Simulation summary

Calculations on Nb₃Co₅B₂ (P4/mbm) with DFT-r2SCAN yield a volume of 12 Å³ per atom.